Computed values

formula & symmetry & system & functional & computed direct band gap [eV] \\
\hline
antifluorite lithium sulfide & Fm-3m & - & GW (G₀W₀@PBE) & 6.204 \\
Zn4S3Se & P3m1 & +1.2% shear strain between [0001] and [1-100] & HSE06@PBE & 2.468 \\
GeSiO4 & P2_1/c & uniaxial strain ε = +1% along [100] & HSE06@PBE & 4.658 \\
KAuSeO6 & P312 & at 4 GPa & HSE06@PBE & 3.077 \\
CdZnS2 & P3m1 & uniaxial strain ε = +1% along [0001] & PBE & 1.401 \\
MgZn2Te3 & Imm2 & +3% biaxial strain parallel to (001) & mBJ & 2.441 \\
SrGa2TiO6 & P4/mmm & - & HSE06 & 1.655 \\
MgCd2S3 & Pmn2_1 & - & PBEsol & 1.485 \\